formula & symmetry & theory & result & experiment \\
\hline
Sr$_{4}$P$_{2}$O & Cmce, orthorhombic & r2SCAN+rVV10 & band gap pressure coefficient -44.4 meV/GPa; calculated volume deformation potential of the band gap a$_{V}$ 2.38 eV; calculated logarithmic volume derivative of the minimum direct bandgap 2.23 eV; bulk modulus (K) 53.6 GPa & - \\
Au2O2(SO4) & Pc & DFT (r2SCAN) & band gap pressure coefficient 30.5 meV/GPa; calculated volume deformation potential of the band gap a$_{V}$ -1.15 eV; calculated logarithmic volume derivative of the minimum direct bandgap -1.22 eV; bulk modulus (K) 37.6 GPa & - \\
Rb$_{2}$Zn$_{5}$As$_{4}$ & Cmcm, orthorhombic & DFT (r2SCAN) & band gap pressure coefficient 49.0 meV/GPa; calculated volume deformation potential of the band gap a$_{V}$ -2.45 eV; bulk modulus (K) 50.0 GPa & - \\
GdScO$_{3}$ & Pnma, orthorhombic & DFT (r2SCAN) & band gap pressure coefficient 13.7 meV/GPa; calculated volume deformation potential of the band gap a$_{V}$ -2.40 eV; calculated logarithmic volume derivative of the minimum direct bandgap -2.40 eV; normalized volume derivative of the magnetic moment, (V/M)(dM/dV) 0.02; bulk modulus (K) 176 GPa & - \\
Ca$_{4}$EuO(BO$_{3}$)$_{3}$ & Cm, monoclinic & DFT (r2SCAN) & band gap pressure coefficient 6.2 meV/GPa; calculated volume deformation potential of the band gap a$_{V}$ -0.65 eV; calculated logarithmic volume derivative of the minimum direct bandgap -1.05 eV; normalized volume derivative of the magnetic moment, (V/M)(dM/dV) 0.12; bulk modulus (K) 105 GPa & - \\
Si & P222$_{1}$, orthorhombic & DFT (r2SCAN) & band gap pressure coefficient -15.0 meV/GPa; calculated volume deformation potential of the band gap a$_{V}$ 1.35 eV; calculated logarithmic volume derivative of the minimum direct bandgap 1.29 eV; bulk modulus (K) 90.0 GPa & Si (Fd-3m): pressure slope of the gap = -14.1 meV/GPa, bulk modulus = 98.8 GPa (300 K) \\
α-InCl & - & r2SCAN+rVV10 & band gap pressure coefficient -149 meV/GPa; calculated volume deformation potential of the band gap a$_{V}$ 3.01 eV; calculated logarithmic volume derivative of the minimum direct bandgap 3.05 eV; bulk modulus (K) 20.3 GPa & - \\
GaAlSeS & P3m1, trigonal & r2SCAN+rVV10 & band gap pressure coefficient -226 meV/GPa; calculated volume deformation potential of the band gap a$_{V}$ 5.86 eV; calculated logarithmic volume derivative of the minimum direct bandgap 1.45 eV; bulk modulus (K) 25.9 GPa & - \\
AgTaF$_{6}$ & R$\bar{3}$, rhombohedral & DFT (r2SCAN) & band gap pressure coefficient -95.0 meV/GPa; calculated volume deformation potential of the band gap a$_{V}$ 1.02 eV; calculated logarithmic volume derivative of the minimum direct bandgap 1.09 eV; bulk modulus (K) 10.8 GPa & - \\
Mn$_{3}$O$_{4}$ & I4$_{1}$/a, tetragonal & r2SCAN+U & band gap pressure coefficient -2.5 meV/GPa; calculated volume deformation potential of the band gap a$_{V}$ 0.39 eV; calculated logarithmic volume derivative of the minimum direct bandgap 0.33 eV; normalized volume derivative of the magnetic moment, (V/M)(dM/dV) 0.22; bulk modulus (K) 160 GPa & Mn3O4 (hausmannite, I41/amd): bulk modulus = 137 GPa (powder, isothermal, K' assumed 4, diamond anvil cell XRD) \\
C10H11NO2 & P21 & r2SCAN+rVV10 & band gap pressure coefficient -45.5 meV/GPa; calculated volume deformation potential of the band gap a$_{V}$ 0.62 eV; calculated logarithmic volume derivative of the minimum direct bandgap 0.57 eV; bulk modulus (K) 13.6 GPa & - \\
K$_{4}$ZnO$_{3}$ & P$\bar{1}$, triclinic & DFT (r2SCAN) & band gap pressure coefficient 116 meV/GPa; calculated volume deformation potential of the band gap a$_{V}$ -3.38 eV; calculated logarithmic volume derivative of the minimum direct bandgap -3.38 eV; bulk modulus (K) 29.1 GPa & - \\